Calculated properties

r2SCAN meta-GGA predicts that BaY2S2Se2 in Cccm has a hole mass (harmonic mean over directions) of 1.183 m_e.
r2SCAN+rVV10 gives AgZnVO4 in I-4 (remark: doubtful) a hole mass (harmonic mean over directions) of 5.489 m_e.
DFT (PBEsol) predicts that Ba3In4O9 in R-3, rhombohedral (remark: doubtful) has a hole mass (harmonic mean over directions) of 1.245 m_e.
r2SCAN meta-GGA predicts that LiTiPtAl in F-43m, cubic (remark: doubtful) has a hole mass (harmonic mean over directions) of 1.168 m_e.
r2SCAN+D3(BJ) gives Sn4ZrS4Se6 in P3m1 a hole mass (harmonic mean over directions) of 0.692 m_e.
r2SCAN meta-GGA predicts that NaYOsH6 in F-43m, cubic (remark: doubtful) has a hole mass (harmonic mean over directions) of 7.225 m_e.
DFT-LDA predicts that Ga2Se3S2 in Cm, monoclinic has a hole mass (harmonic mean over directions) of 0.300 m_e and a highest zone-centre vibration of the computed cell of 346.1 cm⁻¹.
DFT (PBEsol) predicts that Pb3Zr2HfO9 in P3m1 has a hole mass (harmonic mean over directions) of 0.873 m_e, a shear modulus (Hill average) of 57.09 GPa, a Young's modulus (Hill average) of 149.8 GPa, an elastic constant C11 of 238.9 GPa and an elastic constant C12 of 105.3 GPa.
MS-B86bl predicts that RbMgCuSe2 in Cmme, orthorhombic (remark: doubtful) has a hole mass (harmonic mean over directions) of 1.355 m_e.
vdW-DF2 gives CdPb3SSeTe2 in Cm a hole mass (harmonic mean over directions) of 0.234 m_e.
PBEsol+D3(BJ) predicts that Na2AlH5 in P4/mmm, tetragonal has a hole mass (harmonic mean over directions) of 0.824 m_e.
HSE06+D3(BJ) predicts that In4BiSb3S4 in P1, triclinic has a hole mass (harmonic mean over directions) of 0.415 m_e, a highest zone-centre vibration of the computed cell of 299.8 cm⁻¹ and an energy of mixing from InSbS and InBiS in the C2/m structure of 0.147 meV/atom.
PBEsol+D3 predicts that ordered Rb1.5K0.5Se in P-4m2, tetragonal has a hole mass (harmonic mean over directions) of 2.250 m_e.
DFT-LDA predicts that Ba4PI5 in C2/m (remark: doubtful) has a hole mass (harmonic mean over directions) of 2.987 m_e.
DFT-LDA gives ordered Sr0.5Ca0.5S in R-3m, rhombohedral a hole mass (harmonic mean over directions) of 0.470 m_e.
HSE06 hybrid DFT gives ordered FrBr0.75I0.25 in Cmmm, orthorhombic (remark: doubtful) a hole mass (harmonic mean over directions) of 2.075 m_e.